Computed values

With r²SCAN, we obtain for CsF6KZr (P3m1) a total magnetic moment per atom of 0.00 Bohr magnetons per atom.
With r2SCAN+rVV10, we obtain for cadmium(II) hydroxide (Cmc2_1) a total magnetic moment per atom of 0.00 Bohr magnetons per atom.
With r²SCAN, we obtain for C2HfTa (R-3m) a total magnetic moment per atom of 0.00 Bohr magnetons per atom.
Calculations on CsCuSe3Th (P2_1/m) with r²SCAN yield a total magnetic moment per atom of 0.00 Bohr magnetons per atom.
Calculations on C2Hf2Nb2Te3 (P-6m2) with GGA-PBE yield a total magnetic moment per atom of 0.00 Bohr magnetons per atom.
Calculations on GeMgNa2O4 (Pc) with r2SCANh yield a total magnetic moment per atom of 0.00 Bohr magnetons per atom.
With r2SCAN+rVV10, we obtain for Bi3Ca2Cs3Mg (Cmme) a total magnetic moment per atom of 0.00 Bohr magnetons per atom.
Calculations on KMn4Sb3 (P4/mmm) with r2SCAN+rVV10 yield a total magnetic moment per atom of 0.00 Bohr magnetons per atom.
With r²SCAN, we obtain for CsBa2LuPa2O9 (P-3m1) a total magnetic moment per atom of 0.00 Bohr magnetons per atom.
Calculations on CdInLiNi (F-43m) with r²SCAN yield a total magnetic moment per atom of 0.00 Bohr magnetons per atom.
With r2SCAN+rVV10, we obtain for actinium oxybromide (P4/nmm) a total magnetic moment per atom of 0.00 Bohr magnetons per atom.
Calculations on InMg2Ni2 (P4/mbm) with r²SCAN yield a total magnetic moment per atom of 0.00 Bohr magnetons per atom.
With r²SCAN, we obtain for CaGeMn (P-62m) (remark: the magnetic order is undecided) a total magnetic moment per atom of 0.00 Bohr magnetons per atom.
Calculations on Ba2Bi2MnO6 (Imm2) with r²SCAN yield a total magnetic moment per atom of 0.00 Bohr magnetons per atom.
With r2SCAN+rVV10, we obtain for KLuPo2 (P63/mmc) a total magnetic moment per atom of 0.00 Bohr magnetons per atom.
With r2SCAN+rVV10, we obtain for Ba2CuNaSe5Th (Cm) a total magnetic moment per atom of 0.00 Bohr magnetons per atom.